Simulation summary

formula & case & method & remark & In 3d5/2 core ionization energy (relative to the vacuum level of the surface with no adsorbate, calibrated using one experimental peak) [eV] \\
\hline
bare a-InGaZnO4 & surface In atom (bonded to 4 O, and to F of the adsorbate; 1.2 Å below the adsorbate-free surface's top heavy atom) beside reacted ClF3 (split into ClF2 (on In and O) and F (on Zn)), coverage 0.86 per nm² & PBEsol ΔSCF on r²SCAN+rVV10 geometries & its lab check passed, but had no case like this; one small patch, and a learned potential made the glass; its calibration, in a metal, may not carry over; other products may be lower & 450.94 \\